Simulation summary

orthorhombic FeMn2Si (No. 47)
functional: PET-OMat-S (machine-learned potential)
frequency of the lowest Γ-point optical mode (negative values denote imaginary frequencies): 159.6 cm-1

Ba2AuCu (R3m)
functional: PET-OMAD-S (machine-learned potential)
frequency of the lowest Γ-point optical mode (negative values denote imaginary frequencies): 49.11 cm-1

Al3BN2P2 (P-4m2), at 8 GPa
functional: DFT-r2SCAN
frequency of the lowest Γ-point optical mode (negative values denote imaginary frequencies): 176.6 cm-1

CaB2ZrS3O3 (P1)
functional: DFT-HSE06
frequency of the lowest Γ-point optical mode (negative values denote imaginary frequencies): 94.89 cm-1